We ran r2SCAN+rVV10 on BaY5Bi6 in C2/m and found that its formation energy is -1.08 eV/atom.
When tetragonal Ir3 La5 in P4/ncc, No. 130 is calculated with r2SCAN, the formation energy is -0.73 eV/atom.